Computed values

1. HfZr2Ni4Ge2Si2 (Immm): r2SCAN meta-GGA formation energy per atom -0.8 eV atom⁻¹
2. BeHg4Se5 (I-4): r2SCAN+SOC formation energy per atom -0.4 eV atom⁻¹
3. HfTiSSe3 (C2/m), two-dimensional (2D) nanosheet, 1 layer: r2SCAN+D3(BJ) formation energy per atom -1.4 eV atom⁻¹
4. MgZn3Si4N8 (C2): PET-OMat-S+D3(BJ) (machine-learned potential) formation energy per atom -1.0 eV atom⁻¹
5. SnB2O3F2 (P31m): optB88-vdW (remark: doubtful: it includes the strain energy of another functional's geometry) formation energy per atom -2.6 eV atom⁻¹
6. PoHgSe2 (C2/m): revTPSS (remark: doubtful: it includes the strain energy of another functional's geometry) formation energy per atom -0.1 eV atom⁻¹
7. CdHgGeSiP4 (I-4): BEEF-vdW formation energy per atom 0.0 eV atom⁻¹
8. Pt4NiCo5 (Cmmm): r2SCAN+rVV10 formation energy per atom -0.1 eV atom⁻¹
9. Na3YCl6 (R-3): PET-MAD-S 1.6+D3(BJ) (machine-learned potential) formation energy per atom -2.4 eV atom⁻¹
10. Be3Mn4Si3O12Se (P-43n): r2SCAN meta-GGA (remark: not the ground state) formation energy per atom -2.6 eV atom⁻¹
11. HfTi3Cr3N7 (R3m): DFT (PBEsol) formation energy per atom -1.3 eV atom⁻¹
12. Sn6Ge2Te5Se3 (Immm): PET-OMAD-S (machine-learned potential) formation energy per atom -0.3 eV atom⁻¹
13. AgGaS2 (AGS) (Pna21): HSE06 hybrid DFT formation energy per atom -0.6 eV atom⁻¹ [experiment: AgGaS2 (I-42d): formation enthalpy = -302.8 kJ/mol (298 K, EMF)]
14. SrV3O8 (C2/m): r2SCAN+rVV10 (remark: doubtful: it includes the strain energy of another functional's geometry) formation energy per atom -2.8 eV atom⁻¹
15. Rb2Se5 (C2/m): DFT (PBEsol) formation energy per atom -0.6 eV atom⁻¹
16. La2RuNi3Si4 (P-4m2): MACE-MPA-0 (machine-learned potential) formation energy per atom -0.8 eV atom⁻¹